Simulation summary

formula	space group	method	remark	ΔH_mix relative to Sc4Co3Ga (P4/mmm) and Sc4Co3Ge (P4/mmm) [meV atom⁻¹]
GaCo6Sc8Ge	I4/mmm	rMS-RPBEl	doubtful: it includes the strain energy of another functional's geometry	-4.541